First-principles data

Ta2AsP [Imm2] by DFT (PBE) => lattice constant a 3.379 angstrom, b-axis length 3.418 angstrom, lattice parameter c 11.59 angstrom
ordered Mg₀.₇₅Zn₀.₂₅O [Cmmm], neutral Mg monovacancy (V_Mg) (site 1 of 2), 32-atom cell, from the pure elements by DFT (r2SCAN) => E_form 7.88 eV
BaSb2O6 [P-31m], Sr substituting for Ba, 1 in 6 by DFT (PBE) => lattice constant a 5.386 angstrom, lattice parameter c 5.781 angstrom, mean distance between the dopant and its 6 nearest neighbours 2.663 angstrom, volume change per atom -1.200 %
δ3-molybdenum mononitride, W substitutional on Mo (W_Mo) (site 2 of 2), 1 in 16 by DFT (PBE) => ΔE_sub 0.43 eV